{"formula": "Mg7In5", "sg": "Cmmm", "xc": "DFT (r2SCAN)", "density [g/cm^3]": 4.59, "E_compound − E_competing phases [meV atom⁻¹]": 5, "E_coh per atom [eV atom⁻¹]": 2.13, "total DOS at the Fermi energy [per eV per atom]": 0.37}
{"formula": "GeSbTe3", "sg": "R3m", "xc": "r2SCAN+rVV10", "density [g/cm^3]": 6.37, "E_compound − E_competing phases [meV atom⁻¹]": 44, "E_coh per atom [eV atom⁻¹]": 2.94, "total DOS at the Fermi energy [per eV per atom]": 0.52}
{"formula": "Sc2S", "sg": "P-3m1", "xc": "DFT (r2SCAN)", "density [g/cm^3]": 3.26, "E_compound − E_competing phases [meV atom⁻¹]": 17, "E_coh per atom [eV atom⁻¹]": 5.06, "total DOS at the Fermi energy [per eV per atom]": 0.56}
{"formula": "AlC2Ti4", "sg": "#63", "xc": "DFT (r2SCAN)", "density [g/cm^3]": 4.36, "E_compound − E_competing phases [meV atom⁻¹]": 75, "E_coh per atom [eV atom⁻¹]": 6.08, "total DOS at the Fermi energy [per eV per atom]": 0.44}